Calculated properties

According to optB86b-vdW, Pd3Se4 (Fd-3m, #227) has a net magnetic moment μ of 0.00 μB per atom.

At the r2SCAN level, W5Mo4Re3C12 (Amm2) shows a net magnetic moment μ of 0.00 μB per atom.

According to r2SCAN, PbCs2Ge (P-42c, #112) has a net magnetic moment μ of 0.00 μB per atom.

At the r2SCAN level, BiSn2Sr (P4/mmm, #123) shows a net magnetic moment μ of 0.00 μB per atom.

According to r2SCAN, TaSiAs (P4/nmm, #129) has a net magnetic moment μ of 0.00 μB per atom.

According to r2SCAN, NiLu2P2 (P-4m2, #115) has a net magnetic moment μ of 0.00 μB per atom.

At the PBEsol level, Ta4C3SCl (R3m) shows a net magnetic moment μ of 0.00 μB per atom.

According to r2SCAN, ZnSeS (P2_13, #198) has a net magnetic moment μ of 0.00 μB per atom.